First-principles data

Compound & Space group & Theory & Result \\
\hline
SnTa2CGe2 & I-4m2 & DFT (r2SCAN) & density of states within about 0.2 eV of the Fermi level 0.570 states/eV per atom \\
trigonal BeZnO$_{2}$ & P3m1, No. 156 & DFT-PBE & lattice constant a 2.971 Å; lattice constant c 5.013 Å; density 4.609 g/cm³; mean distance to the nearest neighbour 1.733 Å; shortest distance from Zn to its first shell of neighbours 1.946 Å; longest distance from Zn to its first shell of neighbours 1.970 Å \\